According to DD-PBE0 on HSE06 geometries, a pair made of a H interstitial defect and Ag on a lattice site (H_i–Ag_Si) in c-elemental silicon (charge -1, spin 1/2, about Cs symmetry, nucleus: Si with 4 Si at 2.35 to 2.36 Å, 3.8 Å from the atom with the most spin, mean of 2 alike, the lower in axial coupling's size of 2 such) (remark: not fully relaxed) has an atomic spin population (Voronoi partitioning) of 0.015 electrons.